Task: estimate the DD-RSH-CAM with spin-orbit coupling result for SnGeSe2 in Pmc21.
Answer: calculated DD-RSH-CAM minimum direct gap minus fundamental gap 0.32 eV

Task: estimate the DFT (PBE) result for O6 Si1 Te2 in P2₁/c.
Answer: E_f -1.52 eV per atom

Q: What does DFT (r2SCAN) give for Li2MnSiS4 in I-4?
A: The mass density is 2.33 g/cm³, the E_hull (compound itself excluded from the hull) is 6 meV per atom and the cohesive energy is 4.06 eV per atom.

Task: estimate the DFT (PBEsol) result for Co1 Nb1 Si1 in Pnma.
Answer: magnetization M 0.00 Bohr magnetons per atom

Q: What does DFT (r2SCAN) give for Cl6 Er1 Y1 in P3̄ (remark: 4f moments left out)?
A: The magnetization M is 0.00 Bohr magnetons per atom.

Q: What does DFT (r2SCAN) give for Ba2 Hf1 O6 Ti1 in Amm2?
A: The magnetization M is 0.00 Bohr magnetons per atom.

Q: What does DFT (r2SCAN) give for Al3 Ga2 Li5 O10 in P1̄?
A: The mass density is 4.14 g/cm³ and the cohesive energy is 5.28 eV per atom.

Task: estimate the DFT (PBE) result for B2 Ir7 Lu3 in R3̄m.
Answer: cell volume per atom 15.6 Å3/atom

Task: estimate the vdW-DF-cx result for Br6 Rh1 Sn1 Tl1 in P3.
Answer: magnetization M 0.00 Bohr magnetons per atom

Q: What does the RPA on formation and cohesion (on PBEsol's orbitals) give for CsCl-type TiBe (remark: from hcp Ti)?
A: The ACFDT-RPA formation energy is -0.17 eV per atom.

Task: estimate the DFT (r2SCAN) result for Ca1 Cu3 Mn2 P3 in Amm2.
Answer: mass density 5.42 g/cm³ and cohesive energy 3.89 eV per atom

Task: estimate the HSEsol result for olivine-type Mg₂SiSe₄ (non-spin-polarized).
Answer: calculated band gap 3.01 eV

Q: What does DFT (PBE) give for Al1 Ge1 Mg1 in P4/nmm?
A: The cell volume per atom is 19.3 Å3/atom.

Task: estimate the PBE linear response, mean field result for MnCoSi in P-62m (transition: Curie).
Answer: mean-field Curie temperature from linear-response theory 1063 K

Task: estimate the DFT (r2SCAN) result for Ti8InPb in P4/m.
Answer: B0 109 GPa

Q: What does DFT (r2SCAN) give for Ir2 Y5 in C2/c?
A: The mass density is 7.45 g/cm³, the E_hull (compound itself excluded from the hull) is -21 meV per atom, the cohesive energy is 5.66 eV per atom and the N(EF) is 0.92 per eV per atom.

Task: estimate the DFT (PBE) result for MgHfCo4 in F-43m.
Answer: mass density 9.13 g/cm³, E_hull (compound itself excluded from the hull) -34 meV per atom, cohesive energy 4.90 eV per atom and N(EF) 1.19 per eV per atom

Task: estimate the DFT (PBE) result for L21 Au₂MnIn.
Answer: largest atom-resolved magnetic moment 3.99 μ_B, saturation magnetization 0.64 T, absolute spin polarisation at the Fermi level 34 % and energy of the lowest non-ferromagnetic order relative to the ferromagnetic state 36 meV per magnetic atom

Q: What does DFT (PBE) give for B1 Co2 Fe1 in Pnma?
A: The magnetization M is 1.17 Bohr magnetons per atom.

Task: estimate the DD-r²SCANH result for Ca2Al2(B2O5)(BO3)2 in C2/c.
Answer: calculated band gap 9.04 eV

Q: What does r²SCAN+D4 give for C1 Cl2 N2 S2 in Pbcm?
A: The cell volume per atom is 19.2 Å3/atom.

Task: estimate the r²SCAN+rVV10 result for Br1 Cl2 Cs1 Sr1 in P4₂/mcm.
Answer: magnetization M 0.00 Bohr magnetons per atom

Q: What does DFT (r2SCAN) give for Na3 O5 Tc1 in R3̄m?
A: The E_f is -1.63 eV per atom.

Q: What does DFT (r2SCAN) give for Be2 Ca1 Ir4 Zn2 in I4/mmm (remark: the magnetic order is undecided)?
A: The magnetization M is 0.16 Bohr magnetons per atom.